Calculated properties

## Al(C2H5)2F adsorbed on Al-terminated RuAl(100)
rev-vdW-DF2 results
remark: this method missed its lab check on binding energies
harmonic ΔG_ads at 200 °C, 10 Pa: -0.61 eV
harmonic ΔG_ads at 300 °C, 10 Pa: -0.31 eV
harmonic ΔG_ads at 400 °C, 10 Pa: -0.01 eV

## α-cristobalite SiO2(101) with 4.9 single silanols per nm², etch step (*O)3SiF + PF3(g) → (*O)2SiF2 + *OPF2 (PF3 breaking the Si-O back bond), 1.63 nm² cell
r2SCAN+rVV10 results
calculated thin-slab energy gap before the reaction step, taking surface states into account: 6.68 eV
calculated HOMO–LUMO gap of the thin slab at the transition state, including surface states: 4.94 eV
calculated HOMO–LUMO gap of the thin slab with the reaction products adsorbed, including surface states: 5.90 eV

## otherwise bare Si(001)-(2×1) with one Sn atom immediately beneath the site, reaction Cl* + H* → HCl(g) (recombinative desorption) at the two atoms of one dimer (Si-Cl and Si-H), surface supercell of 2.36 nm²
transition-state theory on rev-vdW-DF2//r2SCAN+rVV10 results
remark: r2SCAN+rVV10 missed its lab check on barriers; the products lie above the transition state; the saddle may be that of another motion
log10(k/s⁻¹) at 400 °C: -3.1
log10(k/s⁻¹) at 600 °C: 1.0
log10(k/s⁻¹) at 800 °C: 3.5
log10(k/s⁻¹) at 1000 °C: 5.3

## amorphous InGaZnO4 with 6.9 OH per nm², surface O atom (bonded to Zn and 2 Ga, and to Zn of the adsorbate; 0.6 Å below the adsorbate-free surface's top heavy atom) beside the adsorbed product of the step O-H* + ZnEt2 → O-ZnEt* + C2H6, coverage 0.86 per nm²
HSE06 ΔSCF on r2SCAN+rVV10 geometries results
remark: its lab check passed, but had no case like this; one small patch, and a learned potential made the glass; the surface is metastable, as it has a lower form; the product may have lower forms
binding energy Eb of the oxygen 1s level with respect to the vacuum level of the surface without adsorbates (calibrated to one measured line): 535.35 eV
O 1s chemical shift referenced to the substrate's own O 1s line: 0.82 eV

## a-HfO2 with a surface OH coverage of 6.7 per nm², reaction O-H* + HfCp2Cl2 → O-Hf(C5H5)Cl2* + CpH (HfCp2Cl2 = dichlorobis(cyclopentadienyl)hafnium) at a full inhibitor layer of aniline (bound by aniline + OH* → C6H6N* + H2O; 4.2 per nm²), less one molecule per cell,, supercell area of 1.19 nm²
rev-vdW-DF2//r2SCAN+rVV10 results
remark: not checked against measurements; from a constrained structure, not a true saddle; one patch of a glass that a learned potential made
TS energy relative to separated reactants: 1.68 eV
surface reaction barrier starting from the adsorbed state: 2.44 eV
transition-state energy difference between the inhibited and uninhibited surfaces (inhibited − uninhibited, each at its best site): 2.10 eV

## bare Ru(0001) surface, reaction HfI4 → HfI3* + I* at a full inhibitor layer of butanal (bound by butanal → C4H7O* + ½ H2; 3.8 per nm²), 1.57 nm² supercell, gas pressure 10 Pa
transition-state theory on optB88-vdW//r2SCAN+rVV10 results
remark: not checked against measurements; from a constrained structure, not a true saddle; the inhibitors move aside, over an unknown barrier; the rate leaves out the wait in a deeper state, so may be far too fast; the top may be a constrained point on the way into the layer; with estimated vibrations
activation energy for reaction out of the adsorbed state from the Arrhenius equation at 250 °C: 0.23 eV
log10 of the rate constant from the adsorbed state in s⁻¹ at 250 °C: 9.8
log10 of the reverse rate constant in s⁻¹ at 250 °C: -6.1
log10 of the reaction probability per surface collision at 250 °C: -1.9

## gas-phase electron–WHF2 collision process yielding the WHF⁺ fragment ion, a neutral F atom and 2 free electrons
r2SCAN-D4//ωB97X-D3(BJ) results
remark: not checked against measurements; a ground state's spin is unsure
0 K thermochemical limit for the reaction: 14.23 eV

## Si adatom on the MnP-type PdSi(100) surface with Si termination, surface reconstruction not considered
RPBE + transition-state theory with r2SCAN vibrations results
remark: the same calculation in r2SCAN missed its lab check on pure metals' adatoms; a lower path may exist; another, rearranged cut of this plane is lower; this ideal face wouldn't be stable in equilibrium
log10 of the defect diffusion coefficient along [010] in cm²/s at 300 °C: -5.7

## gas-phase protolysis MoH2Cp2 + CH3OH → MoH2(CH3O)Cp + CpH
ωB97M-V//ωB97X-D3(BJ) results
remark: this method missed its lab check on transition metals' reaction enthalpies
molar reaction enthalpy ΔrH at T = 298 K: 143.0 kJ mol⁻¹
Gibbs free energy of reaction at 100 °C and 1 bar: 128.8 kJ mol⁻¹
Gibbs free energy of reaction at 200 °C and 1 bar: 125.7 kJ mol⁻¹
Gibbs free energy of reaction at 300 °C and 1 bar: 122.6 kJ mol⁻¹
Gibbs free energy of reaction at 400 °C and 1 bar: 119.7 kJ mol⁻¹

## ZrSiO4 in I41/amd, Bi on Zr's site
r2SCAN results
distance between Bi and its nearest neighbor O in the +1 charge state: 2.14 Å
Bi off-site displacement, q = +1: 0.00 Å
distance between Bi and its nearest neighbor O in the 0 charge state: 2.21 Å
Bi off-site displacement, q = 0: 0.00 Å
distance between Bi and its nearest neighbor O in the -1 charge state: 2.26 Å
Bi off-site displacement, q = -1: 0.00 Å

## isolated neutral H–Mg atom pair, collision: head-on, energy: CM frame, electronic state: lowest found
scalar-relativistic r2SCAN results
remark: not checked against measurements
distance of closest approach r0 at E = 1000 eV: 0.0998 Å

## HfSiO4 in I41/amd, Si on Hf's site, charge 0, atom: O with 1 Si at 1.59 Å and 1 Hf at 1.99 Å, 3.0 Å from the defect
r2SCAN results
ground-state q_Bader(O): -1.47 e
Bader charge difference Δq of O (defective minus pristine crystal): 0.01 e

## the reaction Ta(CH3)3Cl2* + Al(CH3)2* → Ta(CH3)3Cl* + Al(CH3)2Cl* on Al-terminated Al3Ta(110)
rev-vdW-DF2 results
remark: this method missed its lab check; an adsorbed state has a lower form, perhaps behind a barrier; only an estimate, as no saddle converged
transition-state energy relative to the separately adsorbed reactants: 0.41 eV

## Al-site Mo at the [001] symmetric tilt Σ5 (210) boundary in the L1₂ intermetallic Al3Sc, solute on the Al site 1.9 Å away from the interface plane, boundary area of 1.12 nm² per solute atom
r2SCAN results
remark: not checked against measurements
ΔE_seg from a substitutional site in bulk Al3Sc (negative = attractive): -0.85 eV

## 4H-silicon carbide, interstitial cobalt, 4H polytype, charge 0, spin 1/2, about Cs symmetry, nucleus: C with 4 Si at 1.82 to 1.99 Å and 1 Co at 1.98 Å, 1.98 Å from the atom with the most spin, mean of 2 alike
PBEsol on HSE06 geometries results
remark: this charge is never the stable one
¹³C isotropic hyperfine parameter a_iso: 2.79 MHz
¹³C anisotropic hyperfine parameter b (A∥ = a + 2b): 7.50 MHz
spin density integrated over the atom's Voronoi cell: 0.084 electrons

## otherwise clean Si(001)-2×1, band of the bend of SiH bonded to Ge and two Si (mixed with the bend of SiH bonded to three Si; the higher in wavenumber of 2 such; one mode per cell) at the reacting site after the step SiH2* → SiH* + H* (bridging neighbouring atoms of two dimers in one row (Si and Ge)), 2.4 nm² cell
r2SCAN+rVV10 results
remark: the product may have lower forms
harmonic frequency: 628 cm-1
harmonic wavenumber after deuteration (H → D): 476 cm-1